First-principles data

Compound  Space group  Case  Functional  Density of states within about 0.4 eV of the Fermi level [states/eV per atom]
orthorhombic Y₆Zn₅Sn  #71  neutral vacant Y site (next to 2 Sn, 6 Y and 6 Zn), 24-atom cell  HISS  0.527
tetragonal W₂Rh₉Zn  #123  Co incorporated on the Rh sublattice (site 4 of 4), 5.56% Co  DFT (r2SCAN)  0.747